First-principles data

r2SCAN meta-GGA predicts that Sr3MgP (Pm-3m) has a maximum on-site magnetic moment of 0.44 μ_B, a saturation magnetic polarisation J$_s$ of 0.00 T and an energy of the lowest non-ferromagnetic order relative to the ferromagnetic state of -132.8 meV per magnetic atom.

r2SCAN meta-GGA predicts that Mg6CuHg4 (Ibam) has a ρ$_{calc}$ of 7.40 g/cm^3, a crystal binding energy relative to isolated atoms of 1.59 eV/atom and a D(E$_F$) of 0.321 per eV per atom.